Calculated properties

At the DD-RSH-CAM level, Mg-site Sb in cubic Mg3CdTe4 (space group P-43m) (chemically ordered alloy) shows a distance from the Sb atom to its nearest neighbour, Te (charge -1) of 2.97 Å, a displacement of the Sb atom from the lattice site (charge -1) of 1.08 Å, a distance from the Sb atom to its nearest neighbour, Cd (charge -2) of 2.84 Å and a displacement of the Sb atom from the lattice site (charge -2) of 1.54 Å.